Task: estimate the r2SCAN with half a core hole result for the O atom (of those within 4 Å) whose 1s level changes most at an O vacancy (charge 0) in a-GaZnO (Ga:Zn = 1:1) (remark: such values missed their lab check; a learned potential made the glass; some sites include a lasting rearrangement of the glass).
Answer: 1σ dispersion of the change in X-ray absorption centroid position at the oxygen K edge over 32 sites 0.23 eV, shift of the intensity-weighted mean energy of the oxygen K-edge absorption from the same atom's defect-free value, averaged across the 10 sites where the absorber is bound to 2 Ga and 1 Zn -0.09 eV, shift of the intensity-weighted mean energy of the oxygen K-edge absorption from the same atom's defect-free value, averaged across the 6 sites where the absorber is bound to 2 Ga and 2 Zn 0.00 eV, mean O K-edge center-of-mass shift with respect to the defect-free structure at the same site, 4 sites bonded to 3 Ga -0.09 eV, shift of the intensity-weighted mean energy of the oxygen K-edge absorption from the same atom's defect-free value, averaged across the 6 sites where the absorber is bound to 1 Ga and 2 Zn 0.01 eV and shift of the intensity-weighted mean energy of the oxygen K-edge absorption from the same atom's defect-free value, averaged across the 5 sites where the absorber is bound to 1 Ga and 3 Zn -0.03 eV